Calculated properties

formula & space group & system & method & remark & result \\
\hline
MgO & Fm-3m & As on Mg's site, charge +3, no free-carrier scattering & r2SCAN + T-matrix and Boltzmann transport & this method missed its lab check on dopants that give free carriers; the defect's scattering is probably a little low & phononic thermal conductivity at 300 K with 1 × 10¹⁷ defects per cubic centimeter 53.8 W m⁻¹ K⁻¹; κ_lat(300 K) at a defect concentration of 1×10¹⁸ cm⁻³ 53.5 W m⁻¹ K⁻¹; κph (T = 300 K, n_def = 1 × 10¹⁹ cm⁻³) 51.6 W m⁻¹ K⁻¹; lattice thermal conductivity at 300 K for a defect concentration of 1 × 10²⁰ cm⁻³ 39.8 W m⁻¹ K⁻¹; phonon heat conductivity for 1 × 10²¹ defects per cubic centimeter at 300 K 19.5 W m⁻¹ K⁻¹ \\
cubic InP & F-43m & calcium atom occupying an indium lattice site, -1 charge state, 1 × 10²⁰ defects per cm³, excluding phonon scattering by free carriers & r2SCAN + T-matrix and Boltzmann transport & this method missed its lab check on dopants that give free carriers; the defect's scattering is probably a little low & LTC at 300 K with the defect modelled solely by changes in interatomic force constants 23.6 W m⁻¹ K⁻¹ \\
wurtzite AlN & P63mc & calcium atom occupying an aluminum lattice site, -1 charge state, excluding phonon scattering by free carriers, isotropic average & PBEsol (partly with r2SCAN force constants) + T-matrix and Boltzmann transport & the same calculation in r2SCAN missed its lab check on dopants that give free carriers; the defect's scattering is probably a little low & phononic thermal conductivity at 300 K with 1 × 10¹⁷ defects per cubic centimeter 312 W m⁻¹ K⁻¹; κ_lat(300 K) at a defect concentration of 1×10¹⁸ cm⁻³ 305 W m⁻¹ K⁻¹; κph (T = 300 K, n_def = 1 × 10¹⁹ cm⁻³) 260 W m⁻¹ K⁻¹; lattice thermal conductivity at 300 K for a defect concentration of 1 × 10²⁰ cm⁻³ 149 W m⁻¹ K⁻¹; phonon heat conductivity for 1 × 10²¹ defects per cubic centimeter at 300 K 53.9 W m⁻¹ K⁻¹ \\
zinc-blende AlAs & F-43m & sulfur atom occupying an arsenic lattice site, +1 charge state, 1 × 10²⁰ defects per cm³, excluding phonon scattering by free carriers & r2SCAN + T-matrix and Boltzmann transport & this method missed its lab check on dopants that give free carriers & lattice thermal conductivity κL at 300 K in the mass-only approximation for defect scattering 66.6 W m⁻¹ K⁻¹ \\
rutile SnO2 & - & scandium atom occupying a tin lattice site, charge state -1, free-carrier scattering neglected, defect concentration 1 × 10²⁰ cm⁻³, directionally averaged & PBEsol (partly with r2SCAN force constants) + T-matrix and Boltzmann transport & the same calculation in r2SCAN missed its lab check on dopants that give free carriers; the defect's scattering is probably a little low & LTC at 300 K with a 20 nm boundary MFP 10.2 W m⁻¹ K⁻¹; LTC at 300 K with a 100 nm boundary MFP 18.6 W m⁻¹ K⁻¹; LTC at 300 K with a 1000 nm boundary MFP 28.2 W m⁻¹ K⁻¹ \\
rutile GeO2 & P42/mnm & Sn on Ge's site, neutral, averaged over directions & PBEsol (partly with r2SCAN force constants) + T-matrix and Boltzmann transport & the same calculation in r2SCAN missed its lab check & phononic thermal conductivity at 300 K with 1 × 10¹⁷ defects per cubic centimeter 44.9 W m⁻¹ K⁻¹; κ_lat(300 K) at a defect concentration of 1×10¹⁸ cm⁻³ 44.9 W m⁻¹ K⁻¹; κph (T = 300 K, n_def = 1 × 10¹⁹ cm⁻³) 44.1 W m⁻¹ K⁻¹; lattice thermal conductivity at 300 K for a defect concentration of 1 × 10²⁰ cm⁻³ 39.1 W m⁻¹ K⁻¹; phonon heat conductivity for 1 × 10²¹ defects per cubic centimeter at 300 K 24.4 W m⁻¹ K⁻¹ \\
zinc-blende GaAs & F-43m & interstitial Fe, charge +1, 3 unpaired electrons, no free-carrier scattering & r2SCAN + T-matrix and Boltzmann transport & this method missed its lab check on dopants that give free carriers; the defect's scattering is probably a little low; leaves out scattering by the defect's spin or reorientation & phononic thermal conductivity at 300 K with 1 × 10¹⁷ defects per cubic centimeter 42.4 W m⁻¹ K⁻¹; κ_lat(300 K) at a defect concentration of 1×10¹⁸ cm⁻³ 41.4 W m⁻¹ K⁻¹; κph (T = 300 K, n_def = 1 × 10¹⁹ cm⁻³) 36.5 W m⁻¹ K⁻¹; lattice thermal conductivity at 300 K for a defect concentration of 1 × 10²⁰ cm⁻³ 23.3 W m⁻¹ K⁻¹; phonon heat conductivity for 1 × 10²¹ defects per cubic centimeter at 300 K 9.54 W m⁻¹ K⁻¹ \\
wurtzite InN & P63mc & Mg on In's site, charge -1, no free-carrier scattering, 1e20 defects/cm³, averaged over directions & r2SCAN + T-matrix and Boltzmann transport & this method missed its lab check on dopants that give free carriers & lattice thermal conductivity κL at 300 K in the mass-only approximation for defect scattering 70.8 W m⁻¹ K⁻¹ \\
4H-SiC & P63mc & Rh on Si's site, 4H polytype, hexagonal (h) Si site, charge +1, no free-carrier scattering, 1e20 defects/cm³, averaged over directions & PBEsol (partly with r2SCAN force constants) + T-matrix and Boltzmann transport & the same calculation in r2SCAN missed its lab check on dopants that give free carriers; from a small supercell, whose images affect the defect strongly & lattice thermal conductivity κL at 300 K in the mass-only approximation for defect scattering 174 W m⁻¹ K⁻¹ \\
sapphire (Al2O3) & - & interstitial copper, +1 charge state, 1 × 10²⁰ defects per cm³, excluding phonon scattering by free carriers & HSE06 (partly with r2SCAN force constants) + T-matrix and Boltzmann transport & the same calculation in r2SCAN missed its lab check on dopants that give free carriers; the defect's scattering is probably a little low & lattice thermal conductivity perpendicular to the c axis at 300 K 27.8 W m⁻¹ K⁻¹; c-axis lattice thermal conductivity κL at 300 K 29.7 W m⁻¹ K⁻¹ \\
cubic diamond (C) & - & substitutional tungsten impurity, charge q = 0, 2S = 2, n_def = 1×10²⁰ cm⁻³ & PBEsol (partly with r2SCAN force constants) + T-matrix and Boltzmann transport & the same calculation in r2SCAN missed its lab check; leaves out scattering by the defect's spin or reorientation; from a small supercell, whose images affect the defect strongly & LTC at 300 K with a 20 nm boundary MFP 61.9 W m⁻¹ K⁻¹; LTC at 300 K with a 100 nm boundary MFP 160 W m⁻¹ K⁻¹; LTC at 300 K with a 1000 nm boundary MFP 287 W m⁻¹ K⁻¹ \\
wurtzite GaN & P63mc & ruthenium atom occupying a gallium lattice site, +1 charge state, 1 × 10²⁰ defects per cm³, excluding phonon scattering by free carriers & HSE06 (partly with r2SCAN force constants) + T-matrix and Boltzmann transport & the same calculation in r2SCAN missed its lab check on dopants that give free carriers; the defect's scattering is probably a little low; from a small supercell, whose images affect the defect strongly & lattice thermal conductivity perpendicular to the c axis at 300 K 154 W m⁻¹ K⁻¹; c-axis lattice thermal conductivity κL at 300 K 140 W m⁻¹ K⁻¹ \\
BN & F-43m & interstitial fluorine, -1 charge state, 1 × 10²⁰ defects per cm³, excluding phonon scattering by free carriers & HSE06 (partly with r2SCAN force constants) + T-matrix and Boltzmann transport & the same calculation in r2SCAN missed its lab check on dopants that give free carriers; the defect's scattering is probably a little low & LTC at 300 K with a 20 nm boundary MFP 52.2 W m⁻¹ K⁻¹; LTC at 300 K with a 100 nm boundary MFP 117 W m⁻¹ K⁻¹; LTC at 300 K with a 1000 nm boundary MFP 214 W m⁻¹ K⁻¹ \\
zinc-blende InAs & F-43m & magnesium atom occupying an indium lattice site, -1 charge state, 1 × 10²⁰ defects per cm³, excluding phonon scattering by free carriers & HSE06 (partly with r2SCAN force constants) + T-matrix and Boltzmann transport & the same calculation in r2SCAN missed its lab check on dopants that give free carriers; the defect's scattering is probably a little low; the change in the bonds probably reaches beyond the atoms calculated & LTC at 300 K with a 20 nm boundary MFP 3.02 W m⁻¹ K⁻¹; LTC at 300 K with a 100 nm boundary MFP 6.36 W m⁻¹ K⁻¹; LTC at 300 K with a 1000 nm boundary MFP 12.8 W m⁻¹ K⁻¹ \\
monoclinic HfO2 & P21/c & Ta on Hf's site, charge +1, no free-carrier scattering, averaged over directions & r2SCAN + T-matrix and Boltzmann transport & this method missed its lab check on dopants that give free carriers; the defect's scattering is probably a little low; the change in the bonds probably reaches beyond the atoms calculated; the host's anharmonic force constants fit less well than usual & phononic thermal conductivity at 300 K with 1 × 10¹⁷ defects per cubic centimeter 13.0 W m⁻¹ K⁻¹; κ_lat(300 K) at a defect concentration of 1×10¹⁸ cm⁻³ 13.0 W m⁻¹ K⁻¹; κph (T = 300 K, n_def = 1 × 10¹⁹ cm⁻³) 13.0 W m⁻¹ K⁻¹; lattice thermal conductivity at 300 K for a defect concentration of 1 × 10²⁰ cm⁻³ 12.8 W m⁻¹ K⁻¹; phonon heat conductivity for 1 × 10²¹ defects per cubic centimeter at 300 K 11.1 W m⁻¹ K⁻¹ \\
ZnInGaO4 & R3m & magnesium atom occupying a zinc lattice site, ordered structure, neutral defects, concentration 1 × 10²⁰ cm⁻³, directionally averaged & PBEsol (partly with r2SCAN force constants) + T-matrix and Boltzmann transport & the same calculation in r2SCAN missed its lab check; the real, disordered material conducts heat much less well & LTC at 300 K with a 20 nm boundary MFP 5.12 W m⁻¹ K⁻¹; LTC at 300 K with a 100 nm boundary MFP 9.08 W m⁻¹ K⁻¹; LTC at 300 K with a 1000 nm boundary MFP 15.6 W m⁻¹ K⁻¹ \\